Calculated properties

PBEsol on HSE06 geometries gives the vacancy–boron complex (VGa–BGa) in zinc-blende gallium monoarsenide (charge -2, spin 1/2, about Cs symmetry, nucleus: As with 1 B at 2.16 Å and 3 Ga at 2.49 Å, 3.48 Å from the atom with the most spin) (remark: the isotropic part lacks core polarization; in a test radical the isotropic part was over 25% off the all-electron value) an isotropic part of the ⁷⁵As hyperfine interaction of 56.5 MHz and an axial hyperfine interaction parameter b for ⁷⁵As (where A∥ = a + 2b) of 12.2 MHz.